Computed values

compound & case & method & remark & result \\
\hline
gas-phase reaction Al(CH3CH(CH3)O)(CH3)2 + Si(NH2)4 → Al(CH3)2(NH2) + Si(NH2)3(OCH(CH3)2) & second reactant: a molecular model of an amino group; surface modeled: silicon nitride & r²SCAN-D4//ωB97X-D3(BJ) & not checked against measurements; the pair has a much lower bound form, so the molecule may stay on the site instead & ΔH of reaction at 298 K -3.9 kJ mol⁻¹ \\
the gas-phase reaction RuHF2 → RuF + HF & - & PBE0-D3(BJ) & not checked against measurements; spin-orbit coupling is treated only roughly & enthalpy change of the reaction at 298 K 191.7 kJ mol⁻¹; reaction entropy change at 298 K, 1 bar 119 J/(mol K) \\
the gas-phase reaction AlBr2I → AlBr2 + I & - & PBE0-D3(BJ) & not checked against measurements & molar reaction enthalpy at 298 K 319.0 kJ mol⁻¹; ΔS at 298 K and 1 bar 131 J/(mol K) \\
the gas-phase reaction Ru(EtCp)(dmpd) + HF → Ru(dmpd)F + EtCpH & dmpd: 2,4-dimethylpentadienyl & ωB97M-V//PBE0-D3(BJ) & not checked against measurements & enthalpy change of the reaction at 298 K 210.7 kJ mol⁻¹; ΔG (298 K, 1 bar) 192 kJ mol⁻¹; ΔG (500 K, 1 bar) 179 kJ mol⁻¹; ΔG (700 K, 1 bar) 167 kJ mol⁻¹ \\